First-principles data

the reaction Ir(C2H4)2(acac)* → Ir(C2H4)2* + acac* on Ir(111) precovered with 7.4 O per nm², 1.61 nm² cell, acac: acetylacetonate by rev-vdW-DF2 => length of the breaking Ir-O bond in the transition state 2.79 angstrom, rigid-slab imaginary frequency at the first-order saddle point, given as a positive number 77 cm⁻¹, Bader charge on the adsorbate in the transition state (net) 0.32 e, ZPVE correction to the forward barrier height -0.09 eV